1. TiTa$_4$C$_4$As (0001) [P6$_3$/mmc]: DFT-r2SCAN surface energy 1.20 J/m2